Compound; Case; Method; Remark; Arrhenius activation energy for molecular desorption (250 °C) [eV]; log10 k_des (k_des in s⁻¹) for desorption of the intact molecule at 150 °C; log10 k_des (k_des in s⁻¹) for desorption of the intact molecule at 250 °C
methyl-functionalized amorphous SiO2 (model of SiOCH) with 2.8 Si-CH3/nm² and 1.4 OH/nm²; "(ethylcyclopentadienyl)(pyrrolyl)ruthenium adsorbed on a full inhibitor layer of bis(dimethylamino)dimethylsilane (bound by SiMe2(NMe2)2 + H* → SiC4H12N* + C2H7N; 0.7 per nm²), surface cell area 1.45 nm²"; transition-state theory on rev-vdW-DF2//r2SCAN+rVV10; "not checked against measurements; one patch of a glass that a learned potential made; the slab may have a lower form; with estimated vibrations"; 0.53; 11.6; 12.9